Computed values

Within DFT-PBEsol, rhombohedral Ga4AlPN6 (#146) (lattice parameters set to Ga4AlBN6 values) (remark: doubtful) is found to have an orientationally averaged effective hole mass (harmonic average) of 4.428 m_0.
rhombohedral In3ScO6 (#148) (lattice parameters set to Y3ScO6 values) was studied in DFT-PBEsol, where its orientationally averaged effective hole mass (harmonic average) equals 2.200 m_0, its shear modulus (VRH average) equals 52.19 GPa, its modulus of elasticity (Hill average) equals 135.2 GPa, its c11 equals 190.3 GPa and its c12 equals 80.55 GPa.